Computed values

## initially bare TiN(100), then modified (added O: 8.4 per nm²), recoil ejection of O from the surface, kick along the outward normal to the O atom, which has 2 O-Ti bonds to the surface and is outermost, 0.71 nm² cell at 0 K, one trajectory after a recoil of 11.04 eV
r2SCAN molecular dynamics results
greatest force pulling the O back: 5.47 eV/Å
rise of the O at the greatest force: 1.16 Å
angle of its flight from the normal (as the O comes clear): 28 degrees
kinetic energy of its lateral motion (as the O comes clear): 0.40 eV
kinetic energy of the slab (as the O comes clear): 1.00 eV
largest displacement in the slab (as the O comes clear): 0.48 Å